Simulation summary

We ran r2SCAN on Ge, doped with 10^20.29 cm⁻³ Ga, grown at 550 °C (remark: in holes, at the solubility limit) and found that its log10 of the doping limit per cm³ is 20.71. When NC on the Si face of 3C-SiC(111) at −1% strain is calculated with r2SCAN, the ionisation potential is 10.3 eV and the electron affinity is 8.64 eV. When tetragonal PdHfMg (P4/nmm) is calculated with DFT-r2SCAN, the volume is 18.4 Å³/atom. When tetragonal ZrYF7 (P42nm) is calculated with DFT-r2SCAN, the net moment is 0.00 μB/atom.